ordered Sc₀.₁₂₅In₀.₇₅Ga₀.₁₂₅N (P3m1) | r²SCAN | energy at which optical absorption first reaches 10 per micrometre 2.430 eV | optical reflectivity at a wavelength of 589 nm 20.21 % | 589 nm refractive index 2.578 | 589 nm extinction coefficient 0.350 | 193 nm refractive index 1.997 | 193 nm extinction coefficient 1.415
SrP₂PtO₆ (R3̄), on the lattice of SrB2PtO6 | GGA-PBEsol | energy at which optical absorption first reaches 10 per micrometre 2.701 eV | optical reflectivity at a wavelength of 589 nm 18.67 % | 589 nm refractive index 2.487 | 589 nm extinction coefficient 0.270 | 193 nm refractive index 2.115 | 193 nm extinction coefficient 1.030
ordered Ga₀.₅Al₀.₅Se (P6̄m2), -1% biaxial strain in the (0001) plane | rev-vdW-DF2 | energy at which optical absorption first reaches 10 per micrometre 2.683 eV | optical reflectivity at a wavelength of 589 nm 28.57 % | 589 nm refractive index 3.295 | 589 nm extinction coefficient 0.056 | 193 nm refractive index 1.981 | 193 nm extinction coefficient 2.442
KNiO₆I (P312), +2.4% uniaxial strain along [0001] | HSE | energy at which optical absorption first reaches 10 per micrometre 3.304 eV | 589 nm refractive index 2.119 | 193 nm extinction coefficient 1.107
κ-aluminum(III) oxide | TASK | energy at which optical absorption first reaches 10 per micrometre 8.989 eV | optical reflectivity at a wavelength of 589 nm 5.430 % | 589 nm refractive index 1.608 | 589 nm extinction coefficient 0.000 | 193 nm refractive index 1.716 | 193 nm extinction coefficient 0.000 [lab value: Al2O3 (phase not stated): refractive index 1.76 (at 760 nm)]
Li2TlAsS4 (I-42m), +1% biaxial strain in the (100) plane | HSE | energy at which optical absorption first reaches 10 per micrometre 3.715 eV | optical reflectivity at a wavelength of 589 nm 17.02 % | 589 nm refractive index 2.404 | 589 nm extinction coefficient 0.000 | 193 nm refractive index 2.291 | 193 nm extinction coefficient 1.251
B3 magnesium telluride, -4.5% uniaxial strain along [111] | TASK | energy at which optical absorption first reaches 10 per micrometre 5.417 eV | optical reflectivity at a wavelength of 589 nm 12.21 % | 589 nm refractive index 2.074 | 589 nm extinction coefficient 0.000 | 193 nm refractive index 3.340 | 193 nm extinction coefficient 2.081
In₂CS (I4̄2d), +1.5% uniaxial strain along [110] | HSE | energy at which optical absorption first reaches 10 per micrometre 3.063 eV | optical reflectivity at a wavelength of 589 nm 21.74 % | 589 nm refractive index 2.736 | 589 nm extinction coefficient 0.164 | 193 nm refractive index 2.214 | 193 nm extinction coefficient 2.107
Ag₃NbSe₃Te (R3m) | TASK | energy at which optical absorption first reaches 10 per micrometre 2.354 eV | optical reflectivity at a wavelength of 589 nm 24.15 % | 589 nm refractive index 2.930 | 589 nm extinction coefficient 0.070 | 193 nm refractive index 1.845 | 193 nm extinction coefficient 0.751
HfSi3C4 (Amm2), Amm2 order | HSE | energy at which optical absorption first reaches 10 per micrometre 3.531 eV | optical reflectivity at a wavelength of 589 nm 24.32 % | 589 nm refractive index 2.946 | 589 nm extinction coefficient 0.000 | 193 nm refractive index 2.950 | 193 nm extinction coefficient 1.695
ordered Cs₀.₅Li₀.₅O₄Br₀.₅Cl₀.₅ (R3m) | HSE | energy at which optical absorption first reaches 10 per micrometre 7.047 eV | optical reflectivity at a wavelength of 589 nm 4.948 % | 589 nm refractive index 1.572 | 589 nm extinction coefficient 0.000 | 193 nm refractive index 1.781 | 193 nm extinction coefficient 0.007
Ga₅H₉ (I4mm) | GW (G₀W₀@PBEsol) | energy at which optical absorption first reaches 10 per micrometre 4.763 eV | optical reflectivity at a wavelength of 589 nm 10.61 % | 589 nm refractive index 1.966 | 589 nm extinction coefficient 0.000 | 193 nm refractive index 2.075 | 193 nm extinction coefficient 1.324
Na₄Y₂ScInS₈ (C2/m), +1% biaxial strain in the (100) plane | r²SCAN | energy at which optical absorption first reaches 10 per micrometre 3.023 eV | optical reflectivity at a wavelength of 589 nm 19.12 % | 589 nm refractive index 2.552 | 589 nm extinction coefficient 0.064 | 193 nm refractive index 2.340 | 193 nm extinction coefficient 1.623
MgHgGe2P4 (I-4), -1.2% uniaxial strain along [001] | r²SCAN | energy at which optical absorption first reaches 10 per micrometre 2.133 eV | optical reflectivity at a wavelength of 589 nm 39.25 % | 589 nm refractive index 4.314 | 589 nm extinction coefficient 0.405 | 193 nm refractive index 1.603 | 193 nm extinction coefficient 2.345
BeCd₃TeS₃ (Amm2) | r²SCAN | energy at which optical absorption first reaches 10 per micrometre 3.214 eV | optical reflectivity at a wavelength of 589 nm 20.60 % | 589 nm refractive index 2.656 | 589 nm extinction coefficient 0.121 | 193 nm refractive index 2.123 | 193 nm extinction coefficient 1.885
scrutinyite-type tin(IV) oxide, -4.5% biaxial strain in the (100) plane, other dimensions held | GGA-PBEsol | energy at which optical absorption first reaches 10 per micrometre 4.028 eV | optical reflectivity at a wavelength of 589 nm 14.14 % | 589 nm refractive index 2.205 | 589 nm extinction coefficient 0.012 | 193 nm refractive index 2.392 | 193 nm extinction coefficient 0.640 [lab value: unstrained SnO2 (P42/mnm): refractive index 1.997 (at 589 nm)]
AgGaOS (P2₁/c) | r²SCAN | energy at which optical absorption first reaches 10 per micrometre 3.224 eV | optical reflectivity at a wavelength of 589 nm 18.40 % | 589 nm refractive index 2.490 | 589 nm extinction coefficient 0.162 | 193 nm refractive index 2.094 | 193 nm extinction coefficient 1.644
CuAu-ordered copper indium disulfide | r²SCAN | energy at which optical absorption first reaches 10 per micrometre 1.936 eV | optical reflectivity at a wavelength of 589 nm 26.21 % | 589 nm refractive index 2.931 | 589 nm extinction coefficient 0.661 | 193 nm refractive index 2.113 | 193 nm extinction coefficient 2.012 [lab value: CuInS2 (chalcopyrite, I-42d): refractive index 2.6]
GaAlO₃ (Pnma), on the lattice of ScAlO3 | r²SCAN | energy at which optical absorption first reaches 10 per micrometre 4.173 eV | optical reflectivity at a wavelength of 589 nm 11.48 % | 589 nm refractive index 2.025 | 589 nm extinction coefficient 0.000 | 193 nm refractive index 2.212 | 193 nm extinction coefficient 0.584
AgBi₂S₃F (P2₁/m) | HSE | energy at which optical absorption first reaches 10 per micrometre 2.423 eV | optical reflectivity at a wavelength of 589 nm 38.73 % | 589 nm refractive index 4.288 | 589 nm extinction coefficient 0.168 | 193 nm refractive index 1.546 | 193 nm extinction coefficient 2.316
PbHgSe2 (Pmc21) | GGA-PBEsol | energy at which optical absorption first reaches 10 per micrometre 1.572 eV | optical reflectivity at a wavelength of 589 nm 38.46 % | 589 nm refractive index 3.702 | 589 nm extinction coefficient 1.399 | 193 nm refractive index 1.458 | 193 nm extinction coefficient 1.739
TiSeS₄ (P2/m) | r2SCAN0 | energy at which optical absorption first reaches 10 per micrometre 1.970 eV | optical reflectivity at a wavelength of 589 nm 49.56 % | 589 nm refractive index 5.546 | 589 nm extinction coefficient 1.061 | 193 nm refractive index 1.361 | 193 nm extinction coefficient 2.922
pyrite-type GeN2 (Pa-3) | TASK | energy at which optical absorption first reaches 10 per micrometre 4.502 eV | optical reflectivity at a wavelength of 589 nm 18.23 % | 589 nm refractive index 2.490 | 589 nm extinction coefficient 0.000 | 193 nm refractive index 3.417 | 193 nm extinction coefficient 0.786
Cu₂SiSe₃ (Cc) | GGA-PBEsol | energy at which optical absorption first reaches 10 per micrometre 1.268 eV | optical reflectivity at a wavelength of 589 nm 34.56 % | 589 nm refractive index 3.540 | 589 nm extinction coefficient 1.014 | 193 nm refractive index 2.107 | 193 nm extinction coefficient 2.120